Hf2ZrSiC4 (space group P3m1, No. 156), P3m1 ordered phase, 10% dissimilar pairs
functional: GW (G0W0 from HSE06)
computed band-gap energy: 1.75 eV

Ge6SnSe8 (space group R-3, No. 148), +3.6% [1-100]/[0001] shear strain
functional: BEEF-vdW
computed band-gap energy: 0.45 eV

α-AgAlO2
functional: HSE06+BSE
median optical transition energy: 5.319 eV

Zr2PdLi3Al2 (space group P3m1, No. 156)
functional: r²SCAN
density of states within about 0.2 eV of the Fermi energy: 0.573 states/eV per atom

Hf2PdN (space group Cmcm, No. 63), +3% uniaxial strain parallel to [100]
functional: HSE
density of states within about 0.2 eV of the Fermi energy: 0.488 states/eV per atom
ΔE vs. the undeformed cell: 10.05 meV/atom
uniaxial stress σ (positive in tension): 7.580 GPa

PbMn2F6 (space group P-31m, No. 162), spins antiparallel between neighbouring (11-20) planes
functional: r²SCAN
highest spin magnetic moment among all atomic sites: 4.605 μB
total energy relative to the ferromagnetically initialized calculation: 2.56 meV per Mn atom

TiAg2Al (space group P4/mmm, No. 123)
functional: GGA-PBEsol
density of states within about 0.2 eV of the Fermi energy: 0.653 states/eV per atom
Fermi velocity averaged over the Fermi surface: 4.766 10⁵ m/s
near-EF spin polarization: 0.29 %
highest spin magnetic moment among all atomic sites: 0.787 μB

In5GaAs3Sb3 (space group Pmm2)
functional: r²SCAN
largest As–ligand distance in the first coordination shell: 2.674 Å

Na2MgBr2Cl2 (space group I4/mmm, No. 139)
functional: GGA-PBEsol
electron effective mass: 0.33 m_0

HfZr2Pt4Bi4 (space group Ama2, No. 40)
functional: DFT-LDA
remark: doubtful: it includes the strain energy of another functional's geometry
relative energy vs. I-42m ordering: 5.855 meV/atom

TiMo2S8 (space group P-3m1, No. 164)
functional: DFT-LDA
remark: doubtful: the gap is so narrow that the bands may be inverted
electron effective mass: 1.66 m_0

CaLa2PbO6 (space group R-3, No. 148), using the CaLa2GeO6 cell parameters
functional: HSE
average nearest-neighbor distance: 2.119 Å
⟨dNN⟩ (Pb site, 6-fold coordination): 2.073 Å

CdMoF6 (space group R-3, No. 148), (0001) biaxial strain, ε = +1.6%
functional: AM05
highest spin magnetic moment among all atomic sites: 1.679 μB

Li2CaPbCl6 (space group R3), +3% uniaxial strain along [0001], other dimensions held
functional: DFT-LDA
computed minimum direct band gap: 4.176 eV

ordered HfSi0.5Ge0.5 (space group Pmc2_1, No. 26)
functional: PET-OMat-S (machine-learned potential)
atomic volume: 17.8 Å^3/atom

Zr4GeC2Se (space group P-6m2, No. 187)
functional: r²SCAN
elastic stiffness coefficient c33: 292.1 GPa
elastic stiffness coefficient c44: 117.3 GPa
isotropic Poisson ratio (VRH): 0.226
longitudinal sound velocity vl (polycrystalline): 6.556 km/s
S-wave velocity of the polycrystalline material: 3.901 km/s
Debye temperature from elastic constants: 504.5 K

GaAl4BAs6 (space group P3m1, No. 156)
functional: GGA-PBEsol
Debye temperature from elastic constants: 380.7 K

ordered Pb2ZnSe2.5Te0.5 (space group P3m1, No. 156)
functional: GGA-PBEsol
mh* (harmonic average over directions): 0.599 m_0

Sr3CaO4 (space group Pm-3m)
functional: RPA@r²SCAN
formation enthalpy: -3.06 eV/atom

Pt2Ag3 (space group I4/mmm, No. 139)
functional: SevenNet-0 (machine-learned potential)
Hill shear modulus: 25.79 GPa
VRH Young's modulus: 72.82 GPa
elastic stiffness coefficient c11: 227.8 GPa
elastic stiffness coefficient c12: 80.30 GPa
elastic stiffness coefficient c13: 119.0 GPa
elastic stiffness coefficient c33: 155.0 GPa

ordered MgSn0.75Ge0.25Sb2 (space group P1, No. 1)
functional: TPSS
electron effective mass: 0.07 m_0

Sc2Ru4GaIn (space group P4/mmm)
functional: WC
density of states within about 0.2 eV of the Fermi energy: 1.190 states/eV per atom

MoCo4Pt (space group F-43m, No. 216), (001) biaxial strain, ε = +3%
functional: EAM (force field)
atomic volume: 12.9 Å^3/atom

C3H6N8 (space group P-1, No. 2), under 1 GPa
functional: rVV10
remark: doubtful
mh* (harmonic average over directions): 2.708 m_0